Simulation summary

According to ωB97M-V/SMD//B3LYP-D4, aqueous oxidation of an edge SiH(OH)-Si linkage in an H-terminated 10-atom Si cluster that represents the (100) surface, by H2O2 in the presence of NH3 (+3 explicit H2O, [preassociated etchant] = 1 M, stepwise oxidation) (remark: this method missed its lab check) has a largest free energy barrier at 25 °C measured from the reactants or any preceding minimum of 47.9 kJ mol⁻¹ and a log10 of the per-bond transition state theory rate in s⁻¹ at 25 °C with 1 M preformed etchant complex of 4.4.
According to PW6B95-D3(BJ)//ωB97X-D3(BJ), the gas-phase protolysis Ga(C2H5)3 + CH3SH → Ga(C2H5)2(CH3S) + C2H6 (remark: the same calculation in ωB97M-V missed its lab check on activation energies) has an activation enthalpy at 298 K relative to the separated reactants on the singlet surface of 29.3 kJ mol⁻¹.
At the HSE06 level, Rh on Mg's site in MgZn3Se4 in P-43m (an ordered alloy) shows a lowest stable charge state of -1 e.
At the r2SCAN+rVV10 level, a shorted capacitor of tetragonal (P4mm) BaTiO3 (001) between Pt(001) electrodes (17 cation planes thick, ending in TiO2, fcc Pt strained to fit the film, abrupt single-domain model, with Al in place of all the outermost cations at its top interface, polarized toward the top interface, planes counted from the interface that the polarization points away from) (remark: not checked against measurements) shows an out-of-plane polar cation–anion displacement in cation layer 1 of 0.03 Å, an out-of-plane polar cation–anion displacement in cation layer 2 of 0.10 Å, an out-of-plane polar cation–anion displacement in cation layer 3 of 0.11 Å, an out-of-plane polar cation–anion displacement in cation layer 4 of 0.10 Å, an out-of-plane polar cation–anion displacement in cation layer 5 of 0.11 Å and an out-of-plane polar cation–anion displacement in cation layer 6 of 0.09 Å.
According to HSE06 on r2SCAN geometries, a Zn atom (bonded to 4 O; 3.85 Å from the defect) at an O vacancy holding two H (charge 0; as two H on metals; the missing O was bonded to 3 In and 1 Zn; nearest metals In at 2.0 Å, Zn at 2.3 Å, In at 2.5 Å, In at 2.5 Å and Zn at 2.6 Å) in non-crystalline In–Ga–Zn oxide with [In]:[Ga]:[Zn] = 2:1:3 (remark: such values missed their lab check; a learned potential made the glass) has a C_Q(⁶⁷Zn) of -18.5 MHz.
According to r2SCAN ΔSCF on r2SCAN+rVV10 geometries, a surface Zn atom (bonded to 3 O, and to Cl of the adsorbate; level with the adsorbate-free surface's top heavy atom) beside intact adsorbed MoO2Cl2 on bare w-ZnO(10-10) (surface coverage 0.75 nm⁻²) (remark: its lab check passed, but had no case like this; partly dissociated, with a bond stretched by over 18%; at best metastable, as a reacted form is lower) has a binding energy offset of the zinc 2p3/2 photoemission peak from the substrate's own peak of 0.93 eV, a ΔBE_initial(Zn 2p3/2) vs. substrate peak of 0.85 eV and a final-state contribution to the Zn 2p3/2 core-level shift relative to the substrate peak of 0.08 eV.
According to r2SCAN+rVV10//rev-vdW-DF2, Co(CO)3(NO)(ads) → Co(CO)3(ads) + NO(ads) on the Si-terminated (111) surface of CoSi2 at a CH3 precoverage of 5.4 nm⁻² (lateral cell area: 1.12 nm²) (remark: the same calculation in rev-vdW-DF2 missed its lab check on clean surfaces' barriers; the surface itself rearranges) has an ETS − EIS, with the adsorbed reactant as initial state of 0.32 eV.
According to r2SCAN, an In atom (neighbours O at 2.12, 2.12, 2.31 and 2.32 Å; nearest metal Zn at 3.01 Å; 1.96 Å from the defect) with the most spin in its sphere at an O vacancy holding one H (charge 0; as H on metal; the missing O was bonded to 2 In and 2 Zn; nearest metals In at 2.0 Å, Zn at 2.1 Å, In at 2.2 Å, Zn at 2.2 Å and Zn at 3.5 Å) in amorphous In-Ga-Zn oxide (In:Ga:Zn = 1:1:2) (remark: not checked against measurements; a learned potential made the glass; this method's Ga and In couplings were 30 to 70% too small in two measured radicals; the isotropic part lacks core polarization; this form is never the stable one in HSE06) has an a_iso(¹¹⁵In) of 5795 MHz, a principal hyperfine parameter Aii of ¹¹⁵In (smallest in magnitude) of 5700 MHz, an intermediate-magnitude principal value of the ¹¹⁵In hyperfine tensor of 5702 MHz and a principal ¹¹⁵In hyperfine coupling constant of greatest magnitude of 5982 MHz.
At the r2SCAN+rVV10//rev-vdW-DF2 level, Ti(CH3)Cl3* → Ti(CH3)Cl2* + Cl* on Si-terminated C54-TiSi2(111) with preadsorbed CH3 at 8.8 nm⁻² (lateral cell area: 1.36 nm²) (remark: the same calculation in rev-vdW-DF2 missed its lab check on clean surfaces' barriers; the barrier may be too high, as the path starts above the reactants' lowest state; the surface itself rearranges; the layer rearranges into a higher form than its reference, and a lower one may exist; may include a further rebuilding of the surface) shows a transition-state level on the energy profile, with the gas-phase reactant as zero of 1.55 eV.
At the r2SCAN molecular dynamics level, the recoil ejection of HfCl4 from the surface of (001) face of monoclinic HfO2, reconstructed while bare and then modified by replacing O with 2 Cl at 5.7 per nm² (one trajectory at a recoil energy of 3.703 eV, collective outward-normal kick to HfCl4 including bridging ligands, 1 Hf-O and 2 Cl-Hf surface bonds, Hf 1.98 Å below the highest atom, 1.06 nm² cell, 0 K) (remark: may be off, as the trajectory didn't conserve energy well) shows an E_kin,⊥(HfCl4) at t = 38.04 fs of 2.55 eV, an E_kin,⊥(HfCl4) at t = 83.04 fs of 1.36 eV, an E_kin,⊥(HfCl4) at t = 152.04 fs of 0.64 eV, an E_kin,⊥(HfCl4) at t = 233.04 fs of 0.59 eV, an E_kin,⊥(HfCl4) at t = 320.03 fs of 0.55 eV and an E_kin,⊥(HfCl4) at t = 407.03 fs of 0.53 eV.
According to rev-vdW-DF2, the surface reaction TaBr5_ad → TaBr4_ad + Br_ad on Si-terminated TaSi2(10-12) in the presence of 13.8 coadsorbed H per nm² (lateral cell area: 1.53 nm²) (remark: this method missed its lab check on clean surfaces' barriers; it may split as it lands) has an ETS − EIS, with the adsorbed reactant as initial state of 0.68 eV.
According to r2SCAN, Ba-doped antipolar orthorhombic Pbca Hf0.5Zr0.5O2 with 3.12% Ba on the cation sites and 1.56% charge-compensating O vacancies on the O sites (film constrained in plane to the (001) net of the polar phase, biaxially strained by -3%, own lowest-energy orientation, alloy modeled by one Zr16Hf15BaO63 SQS) (remark: not checked against measurements) has a shortest cell edge in the pseudocubic setting of 4.903 Å, a pseudocubic lattice parameter bpc, with apc ≤ bpc ≤ cpc of 5.130 Å and a pseudocubic long-axis length of 5.321 Å.